Computed values

monoclinic HfO2 (P21/c), Al on Hf's site next to N on O's site, charge +3, spin 1/2, on the O site with 3 Hf at a mean 2.08 Å, about C1 symmetry
functional: HSE
sum of Al atomic spin populations: 0.01 electrons
sum of Hf atomic spin populations: 0.03 electrons
sum of N atomic spin populations: 0.57 electrons
sum of O atomic spin populations: 0.39 electrons